Simulation summary

PBEsol run on BN [F-43m], interstitial W, neutral (remark: from a small supercell, whose images affect the defect strongly) finished: distance between W and its nearest B neighbour = 1.90 angstrom, radial force constant of the shortest W–B pair = 29.7 eV/Å², d(W–B) for the 2nd–3rd nearest B atoms = 1.94 angstrom, radial force constant k_r between W and each of the 2nd to 3rd closest neighbouring B atoms = 23.4 eV/Å², d(W–B) for the 4th nearest B atom = 1.97 angstrom, spring constant along the line from tungsten to the 4th closest boron atom = 20.5 eV/Å²